Simulation summary

We ran DFT-r2SCAN on Ca2CuSe3 in P-3m1 and found that its density ρ is 4.37 g/cm³, its signed distance to the hull of all other phases (positive above) is 126 meV/atom and its E_coh per atom is 4.10 eV per atom.

When SiSe in P-1 is calculated with r2SCAN+rVV10, the density ρ is 3.75 g/cm³, the signed distance to the hull of all other phases (positive above) is 29 meV/atom and the E_coh per atom is 4.11 eV per atom.

When Ni6FeO7 in Amm2 is calculated with r2SCAN+U, the density ρ is 6.62 g/cm³.

When Sr2ZnO2(SO4) in P21 is calculated with DFT-r2SCAN, the density ρ is 4.20 g/cm³ and the E_coh per atom is 4.86 eV per atom.

We ran DFT-r2SCAN on Ga3C in P-3m1 and found that its density ρ is 5.62 g/cm³, its signed distance to the hull of all other phases (positive above) is 396 meV/atom, its E_coh per atom is 3.64 eV per atom and its electronic DOS g(EF) is 0.23 per eV per atom.

We ran DFT-r2SCAN on SrGePN3 in R-3m and found that its density ρ is 4.19 g/cm³, its signed distance to the hull of all other phases (positive above) is 213 meV/atom and its E_coh per atom is 4.57 eV per atom.

We ran DFT-PBEsol on MnRhAl2 in I4/mmm and found that its density ρ is 6.72 g/cm³ and its electronic DOS g(EF) is 0.58 per eV per atom.

When Be8Ni9Cr13Sn2O40 in P-1 is calculated with DFT-r2SCAN, the density ρ is 5.16 g/cm³, the E_coh per atom is 5.42 eV per atom and the electronic DOS g(EF) is 0.077 per eV per atom.

When BaCrHfO6 in P21 is calculated with DFT-r2SCAN, the density ρ is 5.83 g/cm³, the signed distance to the hull of all other phases (positive above) is 95 meV/atom and the E_coh per atom is 6.11 eV per atom.

When FeIr2B in P-6m2 is calculated with DFT-r2SCAN, the density ρ is 15.53 g/cm³, the signed distance to the hull of all other phases (positive above) is 66 meV/atom, the E_coh per atom is 6.45 eV per atom and the electronic DOS g(EF) is 0.37 per eV per atom.

When Ca3RuO5 in P21/c is calculated with DFT-r2SCAN, the density ρ is 4.15 g/cm³, the signed distance to the hull of all other phases (positive above) is 29 meV/atom and the E_coh per atom is 5.53 eV per atom.

We ran DFT-r2SCAN on Mn3Au in P63/mmc and found that its density ρ is 9.62 g/cm³, its signed distance to the hull of all other phases (positive above) is 73 meV/atom, its E_coh per atom is 3.46 eV per atom and its electronic DOS g(EF) is 0.48 per eV per atom.

We ran DFT-r2SCAN on Be2SnSiAs4 in I-4 and found that its density ρ is 4.68 g/cm³, its signed distance to the hull of all other phases (positive above) is 15 meV/atom and its E_coh per atom is 3.62 eV per atom.

When IrSbP in Pbca is calculated with DFT-r2SCAN, the density ρ is 10.35 g/cm³, the signed distance to the hull of all other phases (positive above) is 6 meV/atom and the E_coh per atom is 4.97 eV per atom.

When NaHg4SbTe3 in I-4c2 is calculated with r2SCAN+rVV10, the density ρ is 8.29 g/cm³, the E_coh per atom is 1.85 eV per atom and the electronic DOS g(EF) is 0.033 per eV per atom.

In the lab, ZnGa2S4 (phase not stated) shows a density of 3.8 g/cm³ (defect chalcopyrite structure uncertain). We ran DFT-PBEsol on ZnGa2S4 in Fd-3m and found that its density ρ is 4.31 g/cm³ and its signed distance to the hull of all other phases (positive above) is 79 meV/atom.

When V3SiC2 in P63/mmc is calculated with DFT-r2SCAN, the density ρ is 5.43 g/cm³, the signed distance to the hull of all other phases (positive above) is 63 meV/atom, the E_coh per atom is 6.22 eV per atom and the electronic DOS g(EF) is 0.64 per eV per atom.

We ran DFT-r2SCAN on Ba3Gd2O7 in I4/mmm and found that its density ρ is 6.52 g/cm³, its signed distance to the hull of all other phases (positive above) is 100 meV/atom, its E_coh per atom is 5.75 eV per atom and its electronic DOS g(EF) is 0.12 per eV per atom.

When LuFe10Ge2 in Immm is calculated with DFT-r2SCAN, the density ρ is 8.48 g/cm³, the signed distance to the hull of all other phases (positive above) is 56 meV/atom, the E_coh per atom is 4.64 eV per atom and the electronic DOS g(EF) is 0.53 per eV per atom.

When cubic Laves phase LaRu2 is calculated with DFT-r2SCAN, the density ρ is 10.01 g/cm³, the E_coh per atom is 5.61 eV per atom and the electronic DOS g(EF) is 0.963 per eV per atom.

When Cu2HfRuS5 in I-4 is calculated with r2SCAN+rVV10, the density ρ is 5.92 g/cm³, the signed distance to the hull of all other phases (positive above) is 78 meV/atom, the E_coh per atom is 4.96 eV per atom and the electronic DOS g(EF) is 0.40 per eV per atom.

When CuHg3AlO5 in Pc is calculated with r2SCAN+rVV10, the density ρ is 9.60 g/cm³, the signed distance to the hull of all other phases (positive above) is 25 meV/atom and the E_coh per atom is 3.64 eV per atom.

When SbB2CO6 in P1 is calculated with r2SCAN+rVV10, the density ρ is 3.28 g/cm³, the signed distance to the hull of all other phases (positive above) is 85 meV/atom, the E_coh per atom is 5.92 eV per atom and the electronic DOS g(EF) is 0.04 per eV per atom.

When Nb2SiO4 in Fd-3m is calculated with DFT-r2SCAN, the density ρ is 6.12 g/cm³, the signed distance to the hull of all other phases (positive above) is 263 meV/atom, the E_coh per atom is 6.44 eV per atom and the electronic DOS g(EF) is 0.22 per eV per atom.